Calculated properties

| Crystal | Symmetry | Case | Theory | Remark | Result |
|---|---|---|---|---|---|
| boron nitride | #194 | +3.6% equibiaxial strain in (0001), other strain components zero | non-SCC DFTB+LJ (tight binding) | doubtful | hole eff. mass (directional harmonic avg.) 1.123 m_e |
| TaNbO₅ | #10 | - | PBEsol | doubtful | hole eff. mass (directional harmonic avg.) 2.034 m_e |
| scheelite-type silver pertechnetate | #88 | +1% strain applied along the [001] axis | r2SCAN | doubtful | hole eff. mass (directional harmonic avg.) 2.073 m_e |
| Na₅AuO₂S | #123 | - | GLLB-SC | - | hole eff. mass (directional harmonic avg.) 1.637 m_e |
| HfZr2SiO8 | Amm2 | on the lattice of HfZr2TiO8 | LAK | doubtful | hole eff. mass (directional harmonic avg.) 2.999 m_e |
| rubidium chloride | #221 | +1% equibiaxial strain in (110), other strain components zero | GLLB-SC | doubtful | hole eff. mass (directional harmonic avg.) 1.786 m_e |
| strontium titanate | #194 | - | RPBE | - | hole eff. mass (directional harmonic avg.) 1.459 m_e |
| Ga6P5As | P-4m2 | +1% uniaxial strain along [100] | PBEsol | - | hole eff. mass (directional harmonic avg.) 0.186 m_e; strain energy per atom 0.773 meV/atom; σ (uniaxial, tension positive) 1.309 GPa |
| CdHgBe2S4 | P3m1 | - | r2SCAN | - | hole eff. mass (directional harmonic avg.) 0.625 m_e; GH 28.64 GPa; VRH-averaged elastic modulus E 75.55 GPa; elastic constant C11 94.09 GPa; elastic constant C12 46.61 GPa |
| cadmium chloride | #166 | - | PBE+D3(BJ) | doubtful | hole eff. mass (directional harmonic avg.) 1.353 m_e |
| NaCrO2 | C2/m | +3% biaxial strain in the (001) plane | mBJ | - | hole eff. mass (directional harmonic avg.) 2.857 m_e; max. atomic spin moment ms 2.729 Bohr magnetons |
| BaCdAsF | #129 | uniaxially strained by +3% along [001], zero transverse strain | PBEsol | - | hole eff. mass (directional harmonic avg.) 0.341 m_e; strain energy per atom 3.354 meV/atom; σ (uniaxial, tension positive) 1.758 GPa |